Calculations on AgIn5Se8 (space group P-42m) with r²SCAN+rVV10 with HSE06 band edges yield a p-type doping limit above the VBM of 0.48 eV and an EC − EF at the n-type dopability limit of -0.11 eV.

With r²SCAN with HSE06 band edges, we obtain for HgCdO2 (space group C2/m) (remark: The perfect crystal gains by a distortion that a defect or a carrier set off in the larger supercell, so it is probably unstable at 0 K, and these numbers are for the undistorted form) a p-type doping limit above the VBM of -0.13 eV and an EC − EF at the n-type dopability limit of -1.10 eV.

Calculations on K2UO4 (space group I4/mmm) with r²SCAN with HSE06 band edges (remark: only lower bounds) yield a p-type doping limit above the VBM of 0.68 eV and an EC − EF at the n-type dopability limit of -0.54 eV.

Calculations on Ag2HgGeS4 (space group I-42m) with r²SCAN with HSE06 band edges yield a p-type doping limit above the VBM of 0.39 eV and an EC − EF at the n-type dopability limit of 0.08 eV.

Calculations on BaGaF5 (space group P212121) with r²SCAN with HSE06 band edges (remark: only lower bounds) yield a p-type doping limit above the VBM of 0.68 eV.

With r²SCAN+rVV10 with HSE06 band edges, we obtain for Mg2TeS (space group P3m1) a p-type doping limit above the VBM of -0.14 eV and an EC − EF at the n-type dopability limit of -0.57 eV.

With r²SCAN with HSE06 band edges, we obtain for Ag2SiSe3 (space group P21/c) a p-type doping limit above the VBM of 0.16 eV and an EC − EF at the n-type dopability limit of 0.60 eV.

With r²SCAN with HSE06 band edges, we obtain for Sr2PO3N (space group Pnma) a p-type doping limit above the VBM of 1.90 eV and an EC − EF at the n-type dopability limit of 1.96 eV.